{"formula": "α-cristobalite SiO2(101) surface with 2.4 OSi(CH3)3 and 2.4 OH groups per nm²", "case": "C atom (in C3H6O2; bonded to 2 O and C, and to C of the surface) of reacted EtCOOH (turned into C4H9O2 (with CH3 from the slab, on Si)), surface coverage 0.61 nm⁻²", "xc": "HSE06 ΔSCF on r2SCAN+rVV10 geometries", "remark": "its lab check passed, but had no case like this; one of several forms of this termination; other products may be lower", "C 1s XPS binding energy referred to the vacuum level of the surface before adsorption and calibrated to a single measured peak [eV]": 292.70}
{"formula": "uncovered (0001) face of ruthenium", "case": "C atom (in C2H6N; bonded to 3 H and N; one of 4 alike) of the adsorbed product of the step Ti(NMe2)3* → Ti(NMe2)2* + NMe2* (earlier: Ti(NMe2)4 dissociates at its bond to NMe2), surface coverage 0.99 nm⁻²", "xc": "RPBE ΔSCF on r2SCAN+rVV10 geometries", "remark": "its lab check passed, but had no case like this; the product may have lower forms", "BE(C 1s) relative to the Fermi edge with single-line experimental calibration [eV]": 285.34}